Within r²SCAN, intermetallic Hf2NiGa3 (space group Cm) is found to have an elongation of the equilibrium crystal shape of 1.01, a particle flatness (Wulff model) of 1.03, a largest {hkl} Wulff area fraction of 24.4 %, a mean surface energy of the equilibrium morphology of 1.72 J m⁻², an energy of formation of a 5 nm nanocrystal of -0.348 eV per atom and a sphericity (Wulff construction) of 0.95.
Cd(C5H3O2N2)(N3) (space group P21/c) was studied in r²SCAN, where its elongation of the equilibrium crystal shape equals 2.1, its particle flatness (Wulff model) equals 2.21, its largest {hkl} Wulff area fraction equals 59 % and its energy of formation of a 5 nm nanocrystal equals -0.121 eV per atom.